{"formula": "TiScLiO4", "sg": "No. 74", "xc": "HSE06", "calculated band gap E_g [eV]": 4.17}